Computed values

fluorinated monoclinic HfO₂(1̄11) with a surface F density of 18.3 × 10¹⁴ cm⁻², surface Hf atom (bonded to 4 F and 4 O; 2.3 Å below the adsorbate-free surface's top heavy atom) beside intact adsorbed HF, 0.76 nm⁻² coverage | r2SCAN on r2SCAN+rVV10 geometries (remark: the surface is metastable, as it has a lower form; a bond of the surface opens) | ground-state Bader charge of Hf: 2.75 e | final-state partial charge on Hf from Bader analysis, including the charge of the core hole: 2.93 e
α-aluminium oxide, defect pair of substitutional hafnium on the aluminum site and a native oxygen interstitial, charge +1, atom: Hf with 7 O at 1.99 to 2.25 Å, part of the defect | DFT-r2SCAN | ground-state Bader charge of Hf: 2.60 e
RuTi in Pm3̄m, substitutional hafnium on the titanium site | DFT-r2SCAN | QTAIM atomic charge q(Hf): 1.53 e | atomic magnetic moment of hafnium: 0 Bohr magnetons | trace of the relaxation volume tensor: 5.2 Å3 | minimum Hf-Ru distance: 2.70 angstrom | minimum Hf-Ti distance: 3.10 angstrom
hafnium interstitial in amorphous W₂C, geometry-optimized from the largest cavities, site average | DFT-r2SCAN (remark: a learned potential made the glass) | Hf Bader charge at the local minimum: 1.71 e | V_B(Hf), relaxed site: 12.1 Å3 | magnetic moment on Hf at its relaxed site: 0 Bohr magnetons | minimum interatomic distance to Hf at its resting site: 2.19 angstrom
θ-TaN(0001), with a full layer of NH in the places of the next N, Hf atom (in C6H18HfN3; bonded to 3 N, and to 3 N of the surface) of the adsorbed product of the step N-H* + Hf(NMe2)4 → N-Hf(NMe2)3* + HNMe2, 1.12 nm⁻² coverage | r2SCAN on r2SCAN+rVV10 geometries (remark: an idealized termination; the program warned about the relaxation's electronic state; the product may have lower forms) | ground-state Bader charge of Hf: 2.42 e | final-state partial charge on Hf from Bader analysis, including the charge of the core hole: 2.39 e | Bader electrons gained by the adsorbate upon core-hole creation (overestimates the charge transfer): 0.72